Computed values

Nb3Ni/HfO2 gate stack | r2SCAN with HSE06 band edges (remark: a learned potential made the glass; doubtful) | hole barrier: 4.069 eV
A15 W (100) on top of AlP (110) | r2SCAN+rVV10 (remark: this method failed a lab check: work of separation) | work of separation: 3.01 J/m²
PtTe on AlN(0001) | r2SCAN with HSE06 band edges (remark: this method failed its lab check) | electron barrier: 2.82 eV | hole barrier: 2.79 eV
Na(110) on Ca-ended CaTiO3(010) (orthorhombic perovskite structure) | r2SCAN+rVV10 | spacing: 2.51 Å